Calculated properties

| compound | theory | remark | result |
|---|---|---|---|
| gas-phase reaction MoEt6 + NH3 → MoEt5(NH2) + C2H6 | transition-state theory on ωB97M-V//PBE0-D3(BJ) | not checked against measurements; the barrier from the reactants' complex may be much higher | log10 of the pseudo-first-order rate constant in s⁻¹ at 100 Pa of co-reactant and 200 °C -8.6; log10 of the pseudo-first-order rate constant in s⁻¹ at 100 Pa of co-reactant and 300 °C -6.6; log10 of the pseudo-first-order rate constant in s⁻¹ at 100 Pa of co-reactant and 400 °C -5.2 |
| the gas-phase reaction Al(NEt2)3 + H2O → Al(NEt2)2(OH) + HNEt2 | transition-state theory on r2SCAN-D4//PBE0-D3(BJ) | not checked against measurements; the saddle lies below the separated products; the reactants first form a complex; the barrier from the reactants' complex may be much higher | log10 of the pseudo-first-order rate constant in s⁻¹ at 100 Pa of co-reactant and 400 °C 6.6 |
| gas-phase reaction MoCpEt(CO)3 + SiH4 → MoCpH(CO)3 + SiH3Et | transition-state theory on ωB97M-V//PBE0-D3(BJ) | not checked against measurements; oxidative addition wasn't searched | log10 of the pseudo-first-order rate constant in s⁻¹ at 100 Pa of co-reactant and 200 °C -28.3; log10 of the pseudo-first-order rate constant in s⁻¹ at 100 Pa of co-reactant and 300 °C -22.9; log10 of the pseudo-first-order rate constant in s⁻¹ at 100 Pa of co-reactant and 400 °C -19.0 |
| the gas-phase reaction Sb(OtBu)3 + NH3 → Sb(NH2)(OtBu)2 + tBuOH | transition-state theory on PBE0-D3(BJ) | not checked against measurements; the barrier from the reactants' complex may be much higher | log10 of the pseudo-first-order rate constant in s⁻¹ at 100 Pa of co-reactant and 200 °C -3.0; log10 of the pseudo-first-order rate constant in s⁻¹ at 100 Pa of co-reactant and 300 °C -2.1; log10 of the pseudo-first-order rate constant in s⁻¹ at 100 Pa of co-reactant and 400 °C -1.5 |